Simulation summary

[DFT-PBEsol] B2Al4AsSb5 in P3m1: lowest optical phonon at the zone centre (negative if imaginary) = 31.79 cm⁻¹
[DFT-PBEsol] Pd5SnGe in P4/mmm, No. 123 (remark: without LO-TO splitting): top optical phonon = 251 cm⁻¹
[MS1] TiTa2Mn in P4/mmm, No. 123: density of states within about 0.2 eV of the Fermi level = 0.880 states/eV per atom, mean Fermi velocity = 4.236 10⁵ m/s
[DFT-r2SCAN] LaAuO2 in R-3m: volume = 19 Å³ per atom
[DFT-PBEsol] Cs2YLuS4 in P-3m1: mean electron mass = 0.47 electron masses
[PET-OMAD-S (machine-learned potential)] WRu in Pmma, No. 51: volume = 15 Å³ per atom
[DFT-r2SCAN] RbCuAg2TeSe in Cm, No. 8: energy of formation = -0.4 eV per atom
[Stillinger-Weber (force field)] Hg5ZnS2Te4 in P3m1: bulk modulus = 50 GPa
[DFT-r2SCAN] SbB3As4 in P-4m2, No. 115: lowest optical phonon at the zone centre (negative if imaginary) = -84.97 cm⁻¹
[DFT-r2SCAN] NbZr2Zn3 in P4/mmm: calculated band gap = 0.0 eV
[PET-OMAD-S (machine-learned potential)] HfAlS in P4/nmm, No. 129 (remark: without LO-TO splitting): top optical phonon = 445 cm⁻¹
[DFT-PBEsol] YNiLiSi2 in I-4m2, No. 119: elastic constant C33 = 158.2 GPa, elastic constant C44 = 78.75 GPa, Poisson's ratio (Hill average) = 0.243, longitudinal speed of sound in a polycrystal = 6.536 km/s, transverse speed of sound in a polycrystal = 3.808 km/s, elastic Debye temperature = 508.1 K
[DFT (LDA)] YScO2H2 in P-4m2: mean electron mass = 0.82 electron masses
[DFT-r2SCAN] FeNbF6 in Fm-3m, No. 225: lattice constant a = 7.995 Å, density = 3.415 g/cm³, mean distance to the nearest neighbour = 1.990 Å
[DFT-r2SCAN] Ag3Cu in I4/mmm, No. 139: volume = 16 Å³ per atom
[DFT-PBEsol] SrSbAsO6 in P312, No. 149: static permittivity = 10